CaMg5As4 (space group P-3m1), In substituting for Mg (site 1 of 3), 1 in 35 | HSE06 hybrid DFT (remark: doubtful: it includes the strain energy of another functional's geometry) | substitutional energy: 1.79 eV
Hf<sub>4</sub>CuP (space group P4/mcc, #124), point defect Zn<sub>Cu</sub>, 1 in 4 | HSE06 hybrid DFT | substitutional energy: -0.23 eV
Ga8P7As (space group Fmm2), Ge substituting for P (site 3 of 3), 1 in 14 | GGA-PBEsol (remark: doubtful) | substitutional energy: 1.40 eV
InAl<sub>3</sub>N<sub>4</sub> (space group P2<sub>1</sub>, #4), point defect P<sub>N</sub> (site 1 of 4), 1 in 16 | HSE06 hybrid DFT (remark: doubtful) | substitutional energy: 2.63 eV
Hf<sub>2</sub>ZrNbS<sub>8</sub> (space group P3m1, #156), point defect As<sub>S</sub> (site 1 of 8), 1 in 24 | r2SCAN meta-GGA (remark: doubtful: it includes the strain energy of another functional's geometry) | substitutional energy: 2.92 eV
Cd<sub>2</sub>GeAs<sub>4</sub> (space group Pnma, #62), vanadium on the Cd site, 1 in 8 | GGA-PBEsol | substitutional energy: 0.69 eV
A15 V<sub>3</sub>Pd (space group Pm-3n, #223), point defect Cd<sub>V</sub>, 1 in 24 | r2SCAN meta-GGA | substitutional energy: 0.90 eV
MgTl<sub>2</sub>SnS<sub>4</sub> (space group I-42m, #121), point defect Ge<sub>Sn</sub>, 1 in 4 | r2SCAN meta-GGA | substitutional energy: 0.07 eV
CdHg2S2Se (space group Cmc21), P substituting for S, 1 in 12 | GGA-PBEsol | substitutional energy: 1.51 eV
Pd<sub>6</sub>Ge<sub>2</sub>Sb (space group P31m, #157), point defect Pb<sub>Sb</sub>, 1 in 6 | r2SCAN meta-GGA (remark: doubtful) | substitutional energy: 0.58 eV
rocksalt InAs, point defect Ag<sub>In</sub>, 1 in 16 | r2SCAN meta-GGA (remark: doubtful) | substitutional energy: 0.86 eV
Zr<sub>5</sub>S<sub>8</sub> (space group R-3m, #166), point defect Te<sub>S</sub> (4-fold site), 1 in 32 | GGA-PBEsol | substitutional energy: 1.76 eV
TiS<sub>3</sub> (space group P2<sub>1</sub>/m, #11), point defect Li<sub>Ti</sub>, 1 in 8 | r2SCAN meta-GGA (remark: doubtful: it includes the strain energy of another functional's geometry) | substitutional energy: 4.28 eV
Ba<sub>2</sub>MgZn<sub>3</sub>Si<sub>4</sub> (space group P-4m2, #115), point defect Ga<sub>Zn</sub> (4-fold site), 1 in 12 | PET-OMat-S (machine-learned potential) | substitutional energy: -0.13 eV
Ba<sub>3</sub>NF<sub>3</sub> (space group P2<sub>1</sub>/m, #11), point defect Se<sub>N</sub>, 1 in 4 | r2SCAN meta-GGA | substitutional energy: -1.83 eV
BaMgSiS<sub>4</sub> (space group P2<sub>1</sub>/m, #11), point defect Sb<sub>Mg</sub>, 1 in 4 | GGA-PBEsol | substitutional energy: 3.66 eV
HfZr6C2N5 (space group Imm2), O substituting for N (site 4 of 5), 1 in 10 | GGA-PBEsol | substitutional energy: -1.60 eV
SiGe (space group P-4m2, #115), point defect As<sub>Ge</sub> (next to 4 Si), 1 in 32 | GGA-PBEsol (remark: doubtful) | substitutional energy: 0.32 eV
Ru<sub>2</sub>Al<sub>3</sub> (space group I4/mmm, #139), point defect Ge<sub>Ru</sub>, 1 in 10 | GGA-PBEsol | substitutional energy: 2.30 eV
InAu5Sb2 (space group P21/m), Cd substituting for In, 1 in 4 | SOGGA (remark: doubtful: it includes the strain energy of another functional's geometry) | substitutional energy: 0.24 eV
MgCu<sub>2</sub>GeTe<sub>4</sub> (space group I-42m, #121), point defect Pd<sub>Cu</sub>, 1 in 8 | GGA-PBEsol | substitutional energy: 0.15 eV
L12 TiIr<sub>3</sub>, point defect Zr<sub>Ti</sub>, 1 in 8 | r²SCAN+D3(BJ)+SOC | substitutional energy: 0.12 eV
ZnGeO<sub>3</sub> ilmenite, point defect P<sub>Ge</sub>, 1 in 8 | GGA-PBEsol | substitutional energy: 0.86 eV
Mg<sub>2</sub>Ni<sub>3</sub>O<sub>8</sub> (space group C2/m, #12), point defect S<sub>O</sub> (next to 1 Mg and 2 Ni), 1 in 16 | HSE06 hybrid DFT (remark: doubtful: it includes the strain energy of another functional's geometry) | substitutional energy: 0.68 eV